First-principles data

## CrMoC2 [R-3m], -2% (0001) biaxial strain
rSCAN results
density of states within about 0.2 eV of the Fermi level: 0.454 states/eV per atom
mean Fermi velocity: 3.607 10⁵ m/s
spin polarisation near the Fermi level: 31.67 %
largest spin moment on one atom: 2.280 μB
energy relative to the unstrained cell: 12.70 meV/atom
mean in-plane stress, positive in tension: -10.61 GPa

## CdCoO2 [P4/mmm]
rev-vdW-DF2 results
energy of formation: -0.90 eV/atom

## Au4SnSb [R3], at 2 gigapascals
DFT (PBE) results
volume: 20.8 Å³/atom

## CoAl2B6 [R-3m]
DFT (PBEsol) results
net moment: 0.18 μB/atom

## Sr2HgP2 [Ibam]
PBE+D3 results
energy of formation: -0.77 eV/atom

## RhCo [R-3m]
DFT (PBEsol) results
volume: 12.3 Å³/atom

## TiCoGe [P-62m], -0.8% biaxial strain in the (0001) plane
DFT (PBEsol) results
density of states within about 0.2 eV of the Fermi level: 0.776 states/eV per atom
largest spin moment on one atom: 0.000 μB
energy relative to the unstrained cell: 1.433 meV/atom
mean in-plane stress, positive in tension: -2.166 GPa

## SnCdSeTe [Pm], same cell size and shape as SnGeSeTe
r2SCAN meta-GGA results
density of states within about 0.2 eV of the Fermi level: 0.198 states/eV per atom

## CaCdF4 [R-3m], +0.75% (10-10) biaxial strain
DFT (PBE) results
theoretical band gap: 4.19 eV

## Al2CS [R3m], -1.2% biaxial strain in the (0001) plane
DFT (PBEsol) results
theoretical band gap: 0.69 eV

## β-tridymite silicon dioxide [P6_3/mmc], at 6 gigapascals
HSE06@PBE results
theoretical band gap: 7.28 eV
measured: SiO2 (phase not stated) at ambient pressure: band gap = 9.0 eV (300 K)

## Ba2PbTi3O9 [P4/mmm]
MACE-MPA-0 (machine-learned potential) results
remark: without LO-TO splitting
top optical phonon: 688 cm-1

## In3GaP2As2 [R3m]
DFT (PBE) results
energy of formation: -0.26 eV/atom

## Cd4SSeTe2 [P3m1]
WC results
volume: 30.2 Å³/atom

## CaZn2PAs [P3m1]
MACE-MPA-0 (machine-learned potential) results
remark: without LO-TO splitting
top optical phonon: 250 cm-1

## Rb2RuF6 [P-3m1]
vdW-DF-C09 results
remark: doubtful: it includes the strain energy of another functional's geometry
energy of formation: -2.56 eV/atom

## half-Heusler TiFeTe
DFT (PBEsol) results
bulk modulus: 163 GPa

## TiNbO4 [P-4m2], at 1.5 GPa
DFT (PBEsol) results
volume: 10.0 Å³/atom

## LaAlNb2O8 [C2]
DFT (PBEsol) results
theoretical band gap: 2.45 eV

## bismuth(III) telluride [R-3m]
GFN1-xTB (tight binding) results
remark: without LO-TO splitting
top optical phonon: 175 cm-1
measured: highest zone-centre phonon = 134 cm⁻¹ (single crystal, 298 K, A1g Raman mode, bulk, Raman spectroscopy)

## hafnium ditelluride [P-3m1]
PBE+D3(BJ) results
density of states within about 0.2 eV of the Fermi level: 0.298 states/eV per atom
mean Fermi velocity: 5.130 10⁵ m/s

## ScGaAl2N4 [Pm], +1.5% strain applied along the [010] axis
HSE06 hybrid DFT results
theoretical band gap: 4.35 eV

## Al3BN4 [P-43m], +1.2% (001) biaxial strain
PET-OMat-S (machine-learned potential) results
energy relative to the unstrained cell: 3.217 meV/atom
mean in-plane stress, positive in tension: 4.387 GPa

## BaCaTi2O6 [P4/mmm]
r2SCAN meta-GGA results
lattice constant a: 3.931 Å
lattice constant c: 7.848 Å
density: 5.055 g/cm³
mean distance to the nearest neighbour: 2.107 Å
shortest distance from Ba to its first shell of neighbours: 2.779 Å
longest distance from Ba to its first shell of neighbours: 2.854 Å